We ran DFT-r2SCAN on interstitial H in a-InGaZnO4 at a reduced density of 4.75 g/cm³ (electron chemical potential at the CBM, ½H2 as the reservoir) (remark: a learned potential made the glass; not checked against measurements) and found that its std. dev. of formation energy over sites, q = +1 is 0.25 eV and its standard deviation of E_form across sites for q = -1 (only the hydride included at q = -1) is 0.34 eV.